Calculated properties

Task: estimate the PBE0-D3(BJ) result for the gas-phase reaction MoCpEt(CO)3 + SiH4 → MoCpH(CO)3 + SiH3Et (remark: not checked against measurements).
Answer: reaction enthalpy at 298 K -79.4 kJ/mol and reaction entropy at 298 K and 1 bar 47 J/(mol K)

Task: estimate the CCSD(T)//PBE0-D3(BJ) result for the gas-phase reaction SeMe2 + NH3 → SeMe(NH2) + CH4 (remark: not checked against measurements).
Answer: reaction enthalpy at 298 K 32.0 kJ/mol

Q: What does optB88-vdW//PBE0-D3(BJ) give for the gas-phase reaction Al(CH3)F2 → AlF2 + CH3 (remark: not checked against measurements)?
A: The reaction enthalpy at 298 K is 332.5 kJ/mol.

Q: What does PBE0-D3(BJ) give for the gas-phase reaction Ge(iBu)4 → GeH(iBu)3 + Me2C=CH2 (remark: not checked against measurements)?
A: The reaction enthalpy at 298 K is 106.7 kJ/mol and the reaction entropy at 298 K and 1 bar is 205 J/(mol K).